- Cu2ZnSiSSe3 in Cm, (010) surface, 15.4 Å film: PBEsol valence band maximum below the vacuum level 5.30 eV
- Cs2SiH2F4 in C2/m: SevenNet-l3i5 (machine-learned potential) Voigt–Reuss–Hill shear modulus 4.52 GPa, Young's modulus E in the Hill approximation 11.82 GPa, VRH Poisson's ratio 0.308, longitudinal sound velocity vl (polycrystalline) 2.134 km s⁻¹, shear sound speed (polycrystalline) 1.124 km s⁻¹, elastic Debye temperature θD 139.8 K
- orthorhombic AgPS in Pnma, No. 62: SevenNet-0 (machine-learned potential) softest optical mode frequency at q = 0 (negative if unstable) 19.77 cm-1
- La13Zn2 in P-1, Ga substituting for Zn, 1 in 4: r2SCAN ΔE_sub -0.62 eV
- Mg2Ag2BiSb in Imma: r2SCAN crystallographic density Dx 7.193 g/cm^3, mean nearest-neighbour distance 2.939 angstrom, length of lattice vector a 6.298 angstrom, b lattice parameter 6.323 angstrom, cell length c 13.80 angstrom, mean separation ⟨d⟩ between bismuth and its 9 closest neighbors 3.066 angstrom
- hexagonal indium gallium selenide (InGaSe2) in P-6m2, No. 187, S_{Se} (site 2 of 4), site fraction 1/24: optB88-vdW theoretical maximum gap around the Fermi energy 0.503 eV, theoretical occupied-unoccupied gap 0.503 eV
- cubic iron cobalt germanide (Fe12CoGe3) in Pm-3m, No. 221, As_{Ge}, site fraction 1/6: PBEsol length of lattice vector a 5.624 angstrom, average bond length at the dopant site (8 nearest neighbors) 2.411 angstrom, relative change in mean atomic volume -0.105 %
- monoclinic lithium aluminum gallium oxide (Li3AlGa2O6) in Cm, No. 8, (010) surface plane, film thickness 13.8 Å: PBEsol EA 4.29 eV
- trigonal niobium vanadium carbide (Nb4V2C3) in P31m, No. 157, (10-10) surface plane, film thickness 9.1 Å: HSE06 theoretical bandgap energy 0.00 eV
- orthorhombic CNNb2 in Cmc2_1, No. 36, B_{N}, site fraction 1/8: PET-OMat-S (machine-learned potential) ΔE_sub 3.48 eV
- orthorhombic ZrFeNi2Pd2 intermetallic in Imm2, No. 44: LDA (remark: doubtful: it includes the strain energy of another functional's geometry) ZrFeNi4–ZrFePd4 mixing energy (F-43m endmembers as reference) 16.95 meV/atom
- tetragonal TiMoAl4 intermetallic in I-4m2, No. 119, W_{Mo}, site fraction 1/4: MACE-MPA-0 (machine-learned potential) ΔE_sub 0.60 eV